Computed values

* monoclinic HfTi4C2N3 (001) (C2/m), film 4.8 angstroms in thickness: hybrid DFT (HSE06) (remark: doubtful: it includes the strain energy of another functional's geometry) surface energy per unit area 2.69 J/m^2
* orthorhombic Sc3SeS2 (001) (Immm), film 16.7 angstroms in thickness: DFT (LDA) (remark: doubtful: it includes the strain energy of another functional's geometry) surface energy per unit area 1.48 J/m^2
* orthorhombic Na3Ca2BiO6 (001) (Fddd), film 14.9 angstroms in thickness: DFT (LDA) (remark: doubtful: it includes the strain energy of another functional's geometry) surface energy per unit area 1.16 J/m^2
* tetragonal LaRhPdIn2 (100) (P4/nmm), film 9.1 angstroms in thickness: DFT (r2SCAN) surface energy per unit area 0.87 J/m^2
* cubic TiRuFeAl (110) (F-43m), film 4.2 angstroms in thickness: BEEF-vdW (remark: doubtful: it includes the strain energy of another functional's geometry) surface energy per unit area 2.29 J/m^2
* monoclinic ordered LiTe0.5S1.5 (001) (P21/c), film 11.5 angstroms in thickness: DFT (PBEsol) surface energy per unit area 0.27 J/m^2
* rhombohedral Pd2NiGe4 (11-20) (R-3m), film 5.8 angstroms in thickness: DFT (r2SCAN) surface energy per unit area 0.98 J/m^2
* monoclinic Pt2Pd5 (001) (C2/m), film 18.2 angstroms in thickness: HSE12s (remark: doubtful: it includes the strain energy of another functional's geometry) surface energy per unit area 1.52 J/m^2
* tetragonal ScPd5Ag2 (100) (I4/mmm), film 6.0 angstroms in thickness: WC (remark: doubtful: it includes the strain energy of another functional's geometry) surface energy per unit area 1.72 J/m^2
* antifluorite magnesium methanide (110), film 3.8 angstroms in thickness: SCAN (remark: doubtful: it includes the strain energy of another functional's geometry) surface energy per unit area 1.33 J/m^2
* monoclinic CsSbF4 (cesium tetrafluoroantimonate) (C2), (100) slab, film 11.3 angstroms in thickness: hybrid DFT (HSE06) surface energy per unit area 0.09 J/m^2
* monoclinic CoGe2 (cobalt digermanide) (C2/m), (100) slab, film 7.2 angstroms in thickness: DFT (LDA) (remark: doubtful: it includes the strain energy of another functional's geometry) surface energy per unit area 1.36 J/m^2
* orthorhombic V2Cr2GaSe8 (110) (Imm2), film 5.0 angstroms in thickness: DFT (r2SCAN) surface energy per unit area 0.31 J/m^2
* tetragonal LaPdCuSn2 (100) (P4/nmm), film 9.0 angstroms in thickness: MACE-MPA-0 (machine-learned potential) surface energy per unit area 0.85 J/m^2
* monoclinic Sc4BBr3Cl2 (010) (C2/m), film 5.4 angstroms in thickness: DFT (PBEsol) surface energy per unit area 0.98 J/m^2
* monoclinic TlNi3O6 (010) (C2/m), film 4.2 angstroms in thickness: DFT (r2SCAN) surface energy per unit area 1.27 J/m^2
* triclinic FeCo4Ni7 (001) (P-1), film 6.0 angstroms in thickness: r2SCAN+rVV10 (remark: doubtful: it includes the strain energy of another functional's geometry) surface energy per unit area 2.58 J/m^2
* ScGeSe (P4/nmm), (100) surface, 9.2 Å film: DFT (r2SCAN) surface energy per unit area 1.14 J/m^2
* monoclinic TlHfS2Cl (010) (P21/m), film 12.8 angstroms in thickness: DFT (r2SCAN) surface energy per unit area 0.43 J/m^2
* monoclinic CuNiO2 (100) (C2/m), film 9.7 angstroms in thickness: MACE-MPA-0 (machine-learned potential) surface energy per unit area 0.82 J/m^2
* tetragonal Sc2Zn2Sn (100) (P4/mbm), film 13.6 angstroms in thickness: r2SCAN+SOC (remark: doubtful: it includes the strain energy of another functional's geometry) surface energy per unit area 1.30 J/m^2
* hexagonal Mo3Ru2Ni (11-20) (P-6m2), film 6.8 angstroms in thickness: MACE-MPA-0 (machine-learned potential) surface energy per unit area 2.60 J/m^2
* tetragonal URh2Ge2 (100) (P4/nmm), film 6.2 angstroms in thickness: HSE03 (remark: not the ground state; doubtful: it includes the strain energy of another functional's geometry) surface energy per unit area 1.51 J/m^2
* trigonal Sc2CuGa3 (11-20) (P3m1), film 4.2 angstroms in thickness: HISS (remark: doubtful: it includes the strain energy of another functional's geometry) surface energy per unit area 1.52 J/m^2
* monoclinic CsCaMnCl6 (100) (C2), film 13.8 angstroms in thickness: PET-OMat-S (machine-learned potential) surface energy per unit area 0.10 J/m^2
* monoclinic double perovskite Sr2InNbO6 (010), film 11.5 angstroms in thickness: hybrid DFT (HSE06) surface energy per unit area 1.16 J/m^2
* Cu3Au-type VPt3 (311), film 5.8 angstroms in thickness: PET-OMat-S (machine-learned potential) surface energy per unit area 2.01 J/m^2
* Y2Zn2Al (P4/mbm), (100) surface, 10.4 Å film: hybrid DFT (HSE06) (remark: doubtful: it includes the strain energy of another functional's geometry) surface energy per unit area 1.23 J/m^2
* rhombohedral CsLiTlBi (11-20) (R3m), film 4.9 angstroms in thickness: optB88-vdW (remark: doubtful: it includes the strain energy of another functional's geometry) surface energy per unit area 0.34 J/m^2
* rhombohedral TiMoC (11-20) (R3m), film 7.5 angstroms in thickness: HISS (remark: doubtful: it includes the strain energy of another functional's geometry) surface energy per unit area 3.28 J/m^2
* monoclinic BiIn3Se6 (010) (P21/m), film 6.2 angstroms in thickness: DFT (r2SCAN) surface energy per unit area 0.50 J/m^2
* orthorhombic CuGa2AsSe2 (010) (Cmc21), film 6.8 angstroms in thickness: r2SCAN+SOC (remark: doubtful: it includes the strain energy of another functional's geometry) surface energy per unit area 0.30 J/m^2